## MgIn2Se4 (space group I-42m), S substituting for Se, 12.5% S
r2SCAN meta-GGA results
calculated widest gap near the Fermi level: 1.573 eV
calculated gap between filled and empty levels: 1.573 eV

## hafnium trisulphide (HfS3) (space group No. 11), Au atom occupying a S lattice site (site 1 of 3), sublattice concentration 1/24
DFT (PBEsol) results
remark: doubtful: it includes the strain energy of another functional's geometry
substitution energy: 1.35 eV

## Mg2PbSe2Sn2Te3 (space group No. 71)
DFT (PBEsol) results
hole mass (harmonic mean over directions): 0.127 m_e

## AlAsGeSr2 (space group No. 11)
HSE06 hybrid DFT results
calculated band gap: 0.61 eV